compound	space group	method	total (electronic + ionic) dielectric constant
ZnMg3S2Se2	R3m	PBEsol	7.8